At the WC level, Cd₄MgS₄Te (space group Imm2, No. 44) (remark: doubtful) shows an orientationally averaged effective hole mass (harmonic average) of 0.552 m_e.
At the DFT-LDA level, InAl5P2As4 (space group P3m1) (at 2 GPa) shows an orientationally averaged effective hole mass (harmonic average) of 0.274 m_e.